First-principles data

According to r2SCAN+rVV10, the reaction SiH2I2(g) → SiH2I* + I* (dissociative adsorption; the two halves go to neighbouring atoms of two dimers in one row) at whichever two nearby dimer atoms give the lowest path (bare Si and bare Si) on clean Si(001)-2×1 (2.36 nm² cell) (remark: a state with two lone dangling bonds may have a lower, spin-polarized form) has a Si–Si distance for the bond formed in the reaction, in the product of 2.34 Å and a formed I-Si bond length in the final state (FS) of 2.50 Å.